| Compound | Space group | Functional | avg. NN distance at the Br site (16 neighbors) [angstrom] |
|---|---|---|---|
| PbN3Br | P21/m | DFT (r2SCAN) | 3.418 |